Computed values

monoclinic (P21/c) HfO2 with Y on 12.5% of the cation sites and compensating vacancies on 3.12% of the O sites, with the dopants filling adjacent cation planes in turn, normal to the polar phase's a axis, stress-free, Hf28Y4O62 cell by HSE06 (remark: not checked against measurements) -> calculated bandgap (counting any defect levels) 5.32 eV
tetragonal (P42/nmc) Hf0.75Zr0.25O2 with uncompensated vacancies on 6.25% of the O sites, stress-free, one quasi-random Hf24Zr8O60 cell by HSE06 (remark: not checked against measurements) -> calculated bandgap (counting any defect levels) 1.34 eV
Sc-doped GaN in the planar-constrained layered hexagonal phase (50% overall cation substitution, dopants only in every other (0001) plane), unstrained Ga24Sc24N48 supercell by LDA (remark: the same calculation in HSE06 missed its lab check) -> calculated bandgap (counting any defect levels) 0.61 eV
polar orthorhombic HfO2 (space group 29) with cation-site Co at 6.25% and compensating O vacancies on 3.12% of the O sublattice, cell relaxed to zero stress, single Hf30Co2O62 SQS, lowest-energy polarization inversion path found with no imposed uniformity, 32 f.u. by HSE06 on r2SCAN+rVV10 geometries -> calculated bandgap (at the transition state) 4.25 eV
layered hexagonal (held flat) AlN with La on 16.7% of the cation sites, clamped to the wurtzite phase's (0001) plane at -1% biaxial strain, one quasi-random Al40La8N48 cell by LDA (remark: the same calculation in HSE06 missed its lab check) -> calculated bandgap (counting any defect levels) 1.70 eV
polar orthorhombic ZrO2 (space group 29) with cation-site Lu at 12.5% and compensating O vacancies on 3.12% of the O sublattice, σ = 0, single SQS configuration, Zr28Lu4O62 by LDA (remark: not checked against measurements) -> calculated bandgap (counting any defect levels) 3.59 eV
Zn and Si co-doped wurtzite AlN (8.33% and 8.33% of cation sites, respectively), Al40Zn4Si4N48 SQS (one configuration), (0001) film strained biaxially by +2%, homogeneous +P to -P or reverse switching through the layered hexagonal structure by HSE06 on r2SCAN+rVV10 geometries -> calculated bandgap (at the transition state) 4.44 eV
lead-doped HfO2, monoclinic P21/c polymorph, 9.38% cation-site substitution, 4.69% of O sites vacant as compensation, σ = 0, single SQS configuration, Hf29Pb3O61 by HSE06 (remark: not checked against measurements) -> calculated bandgap (counting any defect levels) 3.91 eV
Hf0.5Zr0.5O2 in the polar orthorhombic Pca2_1 structure doped with Ge at 6.25% of cation sites and containing uncompensated O vacancies at 1.56% of O sites, σ = 0, single SQS configuration, Hf15Zr15Ge2O63 by HSE06 (remark: not checked against measurements) -> calculated bandgap (counting any defect levels) 3.84 eV
wurtzite AlN with Ca on 8.33% of the cation sites and Si on 8.33% of the cation sites, (0001) film at 0% biaxial strain, one quasi-random Al40Ca4Si4N48 cell by HSE06 on r2SCAN+rVV10 geometries (remark: this method missed its lab check) -> calculated bandgap (counting any defect levels) 4.39 eV
polar orthorhombic (Pca21) ZrO2 with Ba on 3.12% of the cation sites and compensating vacancies on 1.56% of the O sites, (001) film at 0% biaxial strain, one quasi-random Zr31BaO63 cell, lowest unconstrained path found for polarization reversal in 32 formula units by HSE06 on r2SCAN+rVV10 geometries -> calculated bandgap (at the transition state) 5.30 eV
monoclinic (P21/c) ZrO2 with Mg on 9.38% of the cation sites and compensating vacancies on 4.69% of the O sites, stress-free, one quasi-random Zr29Mg3O61 cell by PBEsol (remark: not checked against measurements) -> calculated bandgap (counting any defect levels) 3.55 eV
layered hexagonal (held flat) Al0.67Sc0.33N with Y on 8.33% of the cation sites, clamped to the wurtzite phase's (0001) plane at +2% biaxial strain, one quasi-random Al28Sc16Y4N48 cell by PBEsol (remark: the same calculation in HSE06 missed its lab check) -> calculated bandgap (counting any defect levels) 1.06 eV
antipolar Pbca phase of Hf0.5Zr0.5O2 with Lu and Ta substituted on 3.12% and 3.12% of the cation sites, respectively, σ = 0, single SQS configuration, Hf15Zr15LuTaO64 by HSE06 on r2SCAN+rVV10 geometries (remark: not checked against measurements) -> calculated bandgap (counting any defect levels) 5.36 eV
wurtzite AlN with Ca on 16.7% of the cation sites and Ti on 16.7% of the cation sites, stress-free, one quasi-random Al32Ca8Ti8N48 cell by r2SCAN+rVV10 (remark: the same calculation in HSE06 missed its lab check) -> calculated bandgap (counting any defect levels) 1.61 eV
monoclinic (P21/c) ZrO2 with Ti on 6.25% of the cation sites, clamped to the polar phase's (001) plane at 0% biaxial strain, in its own lowest orientation, one quasi-random Zr30Ti2O64 cell by HSE06 on r2SCAN+rVV10 geometries (remark: not checked against measurements) -> calculated bandgap (counting any defect levels) 4.74 eV
tetragonal (P42/nmc) ZrO2 with Sc on 6.25% of the cation sites and F on 3.12% of the anion sites, stress-free, one quasi-random Zr30Sc2O62F2 cell by HSE06 (remark: not checked against measurements) -> calculated bandgap (counting any defect levels) 5.77 eV
the 180° domain wall on (010) in polar orthorhombic (Pca21) Hf0.5Zr0.5O2, with the tetragonal pattern reversed and the polar layers shifted by half a cell, cations ordered in planes that alternate along c, at -3% biaxial strain across the polar axis by HSE06 on r2SCAN+rVV10 geometries (remark: not checked against measurements) -> calculated bandgap (of a single domain, on the supercell's k-mesh) 5.62 eV, calculated bandgap (with the walls, on the supercell's k-mesh) 5.06 eV, valence-band edge shift with respect to the single domain 0.34 eV, E_c − E_c(single domain) -0.22 eV
non-polar orthorhombic (Pbcn) HfO2 with Ce on 12.5% of the cation sites, with the dopants filling adjacent cation planes in turn, normal to the polar phase's b axis, unstrained Hf28Ce4O64 supercell by HSE06 on r2SCAN+rVV10 geometries (remark: not checked against measurements) -> calculated bandgap (counting any defect levels) 3.92 eV
B3-type AlN with cation-site occupancies of 8.33% Zn and 4.17% V, σ = 0, single SQS configuration, Al42Zn4V2N48 by r2SCAN (remark: the same calculation in HSE06 missed its lab check) -> calculated bandgap (counting any defect levels) 0.46 eV
periodic (001) heterostructure of rutile-structured TiO2 and SnO2, 5 and 1 cation planes in turn, stress-free, space group Cmcm by HSE06 on r2SCAN+rVV10 geometries (remark: not checked against measurements; the rutile cell can't hold a distortion that may lower it) -> calculated bandgap 3.52 eV
polar orthorhombic (Pca21) HfO2 with Si on 6.25% of the cation sites, (001) film at -3% biaxial strain, one quasi-random Hf30Si2O64 cell, uniform polarization reversal with oxygen crossing the cation planes, through Pbcm by HSE06 on r2SCAN+rVV10 geometries -> calculated bandgap (at the transition state) 5.65 eV
polar orthorhombic HfO2 (space group 29) with cation-site Mn at 3.12% and compensating O vacancies on 1.56% of the O sublattice, σ = 0, single SQS configuration, Hf31MnO63 by HSE06 (remark: not checked against measurements) -> calculated bandgap (counting any defect levels) 3.87 eV
RP Sr2HfO4, (001) film under -2% biaxial strain, Pbca by HSE06 on r2SCAN+rVV10 geometries (remark: not checked against measurements) -> calculated bandgap 5.79 eV